Simulation summary

With ωB97X-D3(BJ), we obtain for gaseous VO(OMe) (name: methoxooxovanadium) a center-to-ligand d_min(V–O) of 1.595 Å, a longest V(center)–O(ligand) distance of 1.836 Å and an O-V-O bond angle of 160 degrees.
With PBE0-D3(BJ), we obtain for gaseous VO(OtBu)3 a shortest V-O bond length (center to ligand) of 1.570 Å, a r_max(V–O), central atom to ligand of 1.752 Å, a partial charge on the central V from IAO population analysis of 1.49 e and a net atomic charge of the central vanadium atom by Bader partitioning of 2.28 e.